According to PET-MAD-S 1.6 (machine-learned potential), TaCa3N3 (Cmcm, no. 63) (remark: without LO-TO splitting) has an ω_max(Γ) of 748 cm^-1. According to vdW-DF2, MnAgO4 (P21/c, no. 14) (remark: doubtful: it includes the strain energy of another functional's geometry) has a ΔE_f of -1.26 eV atom⁻¹. According to PBEsol, Au4Pd5Mg4 (C2/m, no. 12) has a mean density of states in a window of roughly ±0.4 eV centred on E_F of 0.355 states/eV per atom, a shear modulus (VRH average) of 44.03 GPa, a VRH Young's modulus of 118.8 GPa and an isotropic Poisson ratio (VRH) of 0.349. At the PBEsol level, the (001) surface of Y2Pt2In3 (C2/m) (20.3 Å film) shows a surface energy of 1.14 J m⁻². According to r2SCAN+rVV10, a neutral nitrogen vacancy (site 4 of 6) in NbTi3Zr2N6 (Pmm2, no. 25) (48-atom cell, from the pure elements) has an E_f of 3.06 eV. At the HSE06 level, Bi2Ti6N (0001) (P-3m1, no. 164) (9.6 Å film) shows a mean density of states in a window of roughly ±0.2 eV centred on E_F of 0.631 states/eV per atom. At the r2SCAN level, WRh2O6 (001) (P42/mnm, no. 136) (18.0 Å film) shows an ionization potential (IP) of 4.30 eV. According to HSE06, the (11-20) surface of SrPdSb (P-6m2) (6.8 Å film) (remark: doubtful: it includes the strain energy of another functional's geometry) has a surface energy of 0.92 J m⁻². According to vdW-DF-C09, the (001) surface of marrite (PbAgAsS3) (10.8 Å film) has an ionization potential (IP) of 5.35 eV. According to HSE06, a neutral tellurium interstitial in Pd2SbTe3 (P-3, no. 147) (36-atom cell, from the pure elements) (remark: doubtful: it includes the strain energy of another functional's geometry) has an E_f of 1.60 eV. At the PET-OMat-S (machine-learned potential) level, ordered AgAl0.5Ga0.5ClBr3 (P1, no. 1) shows a ΔE_f of -1.03 eV atom⁻¹. At the r2SCAN level, TlLi2Cl3 (P-4m2, no. 115) shows a theoretical VBM–CBM gap of 4.31 eV. At the DD-r2SCANH level, K substituting for Rb in RbICl (P-1) (1 in 10) shows a theoretical largest spacing between adjacent energy levels near the Fermi level of 4.319 eV and a theoretical HOMO-LUMO energy gap ΔE_HL of 4.319 eV. At the WC level, a (110) thin film of AgAuSc (about 7 Å thick) shows a mean density of states in a window of roughly ±0.2 eV centred on E_F of 0.722 states/eV per atom. At the SOGGA level, In4GaN5 (Imm2) (remark: doubtful: it includes the strain energy of another functional's geometry) shows a ΔE_f of -0.11 eV atom⁻¹. At the r2SCAN level, the (100) surface of Ni2AuZn (Pmmn) (4.2 Å film) shows a surface energy of 1.47 J m⁻². According to MACE-MPA-0 (machine-learned potential), Sn4PbSe5 (C2/m, no. 12) has a V/N of 28.2 Å3/atom. At the HSE12s level, HgCu2GeSSe3 (010) (Cm, no. 8) (4.0 Å film) shows a theoretical VBM–CBM gap of 1.96 eV. In the lab, CdO (Fm-3m) shows an optical gap of 2.5 eV (direct). At the HSE03 level, CdO (P63mc, no. 186) shows a theoretical largest spacing between adjacent energy levels near the Fermi level of 0.830 eV and a theoretical HOMO-LUMO energy gap ΔE_HL of 0.830 eV. According to r2SCAN, Cd substituting for Mg in Mg2PdNi (P4/mmm) (1 in 16) has a length of lattice vector a of 4.204 Å, a c-axis lattice parameter of 3.353 Å, an average of the 12 shortest interatomic distances from the doping site of 2.798 Å and a relative change in volume per atom of 0.503 %. According to HSE06, a neutral Mo-on-Ti antisite in TiTa3Mo4 (P4/mmm) (32-atom cell) has a mean density of states in a window of roughly ±0.4 eV centred on E_F of 0.777 states/eV per atom. At the HSE06 level, corundum-type V2O3 (11-20) (R-3c, no. 167) (4.8 Å film) shows a net spin moment of 0.80 μB/atom. At the r2SCAN level, the (110) surface of LaTa2Fe3 (P4/mmm) (4.3 Å film) shows an electron work function of 3.38 eV. At the WC level, GaIn2AgSc4 (10-10) (R-3m, no. 166) (5.6 Å film) shows an electron work function of 3.30 eV. According to WC, ruthenium at the rhodium position (11-fold site) in Rh6SrSb3As (P-6m2, no. 187) (1 in 18) has a mean density of states in a window of roughly ±0.4 eV centred on E_F of 0.483 states/eV per atom. When Mg0.5Zn0.5O (alloy) is measured, the band gap is 4.5 eV (film). According to HISS, ordered Mg0.5Zn0.5O (P3m1, no. 156) has a theoretical VBM–CBM gap of 4.50 eV. According to PBEsol, VCsSe3 (110) (C2221, no. 20) (6.5 Å film) has a surface energy of 0.13 J m⁻². According to LDA, BiF3 (Pnma, no. 62) has a theoretical largest spacing between adjacent energy levels near the Fermi level of 4.295 eV and a theoretical HOMO-LUMO energy gap ΔE_HL of 4.295 eV. According to optB88-vdW, W3V4 (101) (I4/mmm, no. 139) (9.1 Å film) has a mean density of states in a window of roughly ±0.2 eV centred on E_F of 1.067 states/eV per atom. According to PBEsol, antimony at the palladium position in PdTiGe (P-62m, no. 189) (11.1% Sb) has a mean density of states in a window of roughly ±0.4 eV centred on E_F of 0.691 states/eV per atom. At the PBEsol+U level, cubic double perovskite NbCrSr2O6 (remark: not the ground state) shows a net spin moment of 0.30 μB/atom. According to r2SCAN, silicon at the aluminum position (site 2 of 2) in Al2CuAg3 (P3m1, no. 156) (1 in 8) has a substitution energy of 0.82 eV.